gas-phase reaction Hf(NEtMe)(OMe)3 → HfH(OMe)3 + MeN=CHMe / PBE0-D3(BJ) (remark: not checked against measurements; the saddle lies below the separated products) / ΔH‡_298K for a single step: 167.7 kJ mol⁻¹ / Δ‡S (one step, 298 K, 1 bar): -22 J/(mol K)
gas-phase reaction Al(CH3)ClF → AlCl + CH3F / CCSD(T)//PBE0-D3(BJ) (remark: the same calculation in ωB97M-V missed its lab check on main-group barriers) / activation enthalpy ΔH‡ at 298 K, one step: 443.5 kJ mol⁻¹